Computed values

## Sn3Rb (space group P6_3/mmc)
r2SCAN, harmonic results
one-dimensional root-mean-square displacement of tin at 298 K from r2SCAN: 0.1726 Å

## stannite-type copper cadmium tin selenide
r2SCAN, harmonic results
one-dimensional root-mean-square displacement of tin at 298 K from r2SCAN: 0.103 Å